First-principles data

Crystal, Symmetry, Method, Result
Cs3 F2 I1, No. 71, r²SCAN+rVV10, electron density of states mass 0.41 m_e; effective density of conduction states at 300 K 6.7e+18 per cm³; distance to the next conduction band 0.62 eV; hole mass 2.4 m_e; hole density of states mass 4.5 m_e; effective density of valence states at 300 K 2.4e+20 per cm³
CsMg2In2Cl7, R32, hybrid DFT (HSE06), computed band gap 4.0 eV
La2ScZrSb4, P2/m, r²SCAN+rVV10, states at the Fermi level per eV per atom of its element (La 5d) 0.35; states at the Fermi level per eV per atom of its element (La 4f) 0.077; states at the Fermi level per eV per atom of its element (Sc 3d) 0.31; states at the Fermi level per eV per atom of its element (Zr 4d) 0.82; states at the Fermi level per eV per atom of its element (Sb 5s) 0.003; states at the Fermi level per eV per atom of its element (Sb 5p) 0.091
Cu2 Pa1 Rb2 Te4, No. 12, hybrid DFT (HSE06), computed least direct gap 1.11 eV
Mo3 V3 W2, No. 71, DFT (r2SCAN), states at the Fermi level 0.51 per eV per atom
Cl4 K1 Li1 Sr1, No. 11, r²SCAN+rVV10, electron mass (along b) 0.42 m_e; electron mass (at 5° from c) 0.43 m_e; electron mass (at 5° from the normal to the bc plane) 0.57 m_e
Br5 Cu1 Sn1 Tl2, No. 36, r²SCAN+rVV10, "electrons per atom (filled shells, Tl 6s) 2.0; band centre from the valence band top (filled shells, Tl 6s) -4.65 eV; electrons per atom (filled shells, Tl 6p) 0.9; electrons per atom (filled shells, Cu 3d) 9.9; band centre from the valence band top (filled shells, Cu 3d) -0.74 eV; electrons per atom (filled shells, Sn 5s) 1.9"
Br8 In2 K1 Na1, No. 119, r²SCAN+rVV10, electron density of states mass 0.42 m_e; effective density of conduction states at 300 K 6.8e+18 per cm³; distance to the next conduction band 0.97 eV; hole mass 3.9 m_e; hole density of states mass 9.1 m_e; effective density of valence states at 300 K 6.9e+20 per cm³
KGdMo2O8, P-1, DFT (r2SCAN), elastic constant (C44) 27.5 GPa; elastic constant (C55) 27.2 GPa; elastic constant (C66) 30.6 GPa; elastic constant (C14) 7.1 GPa; elastic constant (C15) 2.7 GPa; elastic constant (C16) 1.7 GPa
ScMgIn2, P4/mmm, DFT (r2SCAN), resistivity times mean free path along worst axis 17.1 ×10⁻¹⁶ Ω m²
B3 Ta1 Zr1, No. 63, DFT (r2SCAN), plasma frequency 4.19 eV; rms Fermi velocity 7.19 ×10⁵ m/s; resistivity times mean free path 21.2 ×10⁻¹⁶ Ω m²; lowest plasma frequency 3.88 eV; highest plasma frequency 4.65 eV; resistivity times mean free path along best axis 17.1 ×10⁻¹⁶ Ω m²
Au1 Ca3 Rh2, No. 123, DFT (r2SCAN), width of hyperbolic range 0.00 eV; mean interband ε2 from 800 to 2500 nm 41